{"formula": "antipolar o-HfO2 (Pbca) with 6.25% Lu cation substitution compensated by 1.56% vacancies on the O sublattice", "case": "clamped to the polar phase's (111) plane at +2% biaxial strain, in its own lowest orientation, one quasi-random Hf30Lu2O63 cell", "xc": "HSE06 on r2SCAN+rVV10 geometries", "remark": "not checked against measurements", "highest occupied level relative to that of the polar Pca2_1 film, aligned at the anions [eV]": -0.08, "lowest unoccupied level relative to that of the polar Pca21 film, aligned at the anions [eV]": 0.16}
{"formula": "polar orthorhombic (Pca21) ZrO2 with Zn on 3.12% of the cation sites and compensating vacancies on 1.56% of the O sites", "case": "clamped to the polar phase's (001) plane at +2% biaxial strain, in its own lowest orientation, one quasi-random Zr31ZnO63 cell", "xc": "HSE06 on r2SCAN+rVV10 geometries", "remark": "not checked against measurements", "highest occupied level relative to that of the polar Pca2_1 film, aligned at the anions [eV]": -0.04, "lowest unoccupied level relative to that of the polar Pca21 film, aligned at the anions [eV]": 0.02}
{"formula": "polar orthorhombic (Pca21) Hf0.5Zr0.5O2 with Mg on 6.25% of the cation sites and compensating vacancies on 3.12% of the O sites", "case": "clamped to the polar phase's (111) plane at +2% biaxial strain, in its own lowest orientation, one quasi-random Hf15Zr15Mg2O62 cell", "xc": "HSE06 on r2SCAN+rVV10 geometries", "remark": "not checked against measurements", "highest occupied level relative to that of the polar Pca2_1 film, aligned at the anions [eV]": 0.02, "lowest unoccupied level relative to that of the polar Pca21 film, aligned at the anions [eV]": 0.09}
{"formula": "antipolar orthorhombic (Pbca) HfO2 with uncompensated vacancies on 3.12% of the O sites", "case": "clamped to the polar phase's (111) plane at 0% biaxial strain, in its own lowest orientation, Hf32O62 cell", "xc": "HSE06 on r2SCAN+rVV10 geometries", "remark": "not checked against measurements", "highest occupied level relative to that of the polar Pca2_1 film, aligned at the anions [eV]": -0.02, "lowest unoccupied level relative to that of the polar Pca21 film, aligned at the anions [eV]": 0.07}
{"formula": "monoclinic (P21/c) Hf0.5Zr0.5O2 with Ti on 12.5% of the cation sites", "case": "clamped to the polar phase's (001) plane at +2% biaxial strain, in its own lowest orientation, one quasi-random Hf14Zr14Ti4O64 cell", "xc": "HSE06 on r2SCAN+rVV10 geometries", "remark": "not checked against measurements", "highest occupied level relative to that of the polar Pca2_1 film, aligned at the anions [eV]": 0.11, "lowest unoccupied level relative to that of the polar Pca21 film, aligned at the anions [eV]": 0.05}
{"formula": "Mg-doped monoclinic Hf0.5Zr0.5O2 (P21/c) with Mg on 3.12% of cation sites and charge-compensating vacancies on 1.56% of O sites", "case": "clamped to the polar phase's (001) plane at +1% biaxial strain, in its own lowest orientation, one quasi-random Zr16Hf15MgO63 cell", "xc": "HSE06 on r2SCAN+rVV10 geometries", "remark": "not checked against measurements", "highest occupied level relative to that of the polar Pca2_1 film, aligned at the anions [eV]": -0.05, "lowest unoccupied level relative to that of the polar Pca21 film, aligned at the anions [eV]": 0.14}